formula  functional  remark  result
a single W adatom on Cu(111) with Ir in a quarter of its top layer  r2SCAN+rVV10  the adatom is metastable, as it's lower once it enters or rearranges the surface; the added element's arrangement is assumed  distance to the nearest Ir atom (at its lowest site) 2.25 Å; height above the clean surface's outermost atom (at its lowest site) 1.85 Å; Bader charge (at its lowest site) 0.52 e; magnitude of its Hirshfeld spin moment (at its lowest site) 2.27 μB
single Ti adatom at a type-A step edge (square microfacet) of Ir(111)  r2SCAN+rVV10  -  distance to the nearest Ir atom (at the step's foot) 2.45 Å; Bader charge (at the step's foot) 1.47 e; magnitude of its Hirshfeld spin moment (at the step's foot) 0.00 μB